BaTi4O6 (P4/mmm) by HSE12s -> density of states within about 0.4 eV of the Fermi level 0.332 states/eV per atom